Computed values

Formula & Space group & System & Theory & Result \\
\hline
SrFe4Si2P2 & I4/mmm & - & r2SCAN meta-GGA & ρ 5.73 g cm⁻³; energy relative to the most stable decomposition products 122 meV/atom; crystal binding energy relative to isolated atoms 4.50 eV atom⁻¹; DOS(E$_F$) 0.34 per eV per atom \\
Li6Mn2ON2S & P4mm & (101) surface & r2SCAN meta-GGA & γ$_{surf}$ 0.73 J/m2 \\
Co$_3$Si$_5$(111) surface & C2/m & no spin & r2SCAN meta-GGA & γ$_{surf}$ 1.59 J/m2 \\
RuPoBr6 & P-31m & - & r2SCAN+rVV10 & net magnetic moment μ 0.00 μB/atom \\
TlPb2BiSe4 & P4/mmm & - & HSE06 with spin-orbit coupling & HSE06+SOC band gap 0.00 eV \\
TaPtCu(011) surface & Pnma & - & r2SCAN meta-GGA & γ$_{surf}$ 2.33 J/m2 \\
La$_3$Si$_3$Sb & C2/m & - & r2SCAN meta-GGA & ΔE$_f$ -0.87 eV atom⁻¹ \\
WAsO$_4$ & C2/m & - & r2SCAN+rVV10 & net magnetic moment μ 0.00 μB/atom \\